Simulation summary

Task: estimate the HSE06 ΔSCF on r²SCAN geometries result for the Rhᵢ defect in m-HfO₂ (charge +1, atom: Hf with 7 O at 2.08 to 2.24 Å and 1 Rh at 2.51 Å, 2.5 Å from the defect) (remark: such values missed their lab check, which had only other elements; the frozen core may make Hf's shifts 10 to 20% too large).
Answer: ΔBE(Hf 4f) vs. defect-free bulk 0.00 eV

Q: What does PBEsol ΔSCF on r²SCAN geometries give for the P_Si defect in hafnon (HfO₄Si) (charge +1, atom: Hf with 8 O at 2.10 to 2.35 Å, 3.0 Å from the defect) (remark: such values missed their lab check, which had only other elements; the frozen core may make Hf's shifts 10 to 20% too large)?
A: The ΔBE(Hf 4f) vs. defect-free bulk is 0.44 eV.